At the DFT-r2SCAN level, the (100) surface of ZnAl2GeN4 (Pmn21) shows a specific surface energy of 2.21 J m-2.
According to DFT-r2SCAN, Sr2RuH6 (Fm-3m) has an energy cost of H₂ loss of 2.10 eV per molecule and a mass loss as H₂ in the first decomposition step of 2.14 %.
According to DFT-r2SCAN, the (11̄0) surface of ZrNa₂Ge₂O₇ (No. 2) has a valence band maximum below the vacuum level of 5.95 eV.
According to HSEsol, La3Cu3Bi4 (I-43d) has a V/N of 24.7 A^3/atom.
According to G₀W₀@r2SCAN, CaAlSiH (P3m1) has a computed difference between the direct and fundamental G0W0 band gaps without excitonic effects of 0.66 eV.
According to r2SCAN+rVV10, yttrium oxytelluride (No. 139) has a mass density of 5.91 g/cm^3, an E_hull (compound itself excluded from the hull) of -128 meV per atom and an atomization energy per atom of 6.68 eV per atom.
According to DFT-r2SCAN, the (100) surface of BeTi (No. 221) has a specific surface energy of 2.75 J m-2.
According to DFT-HSE06, Sb8Se9S3 (P-1) has a computed direct gap E_g^dir of 1.57 eV.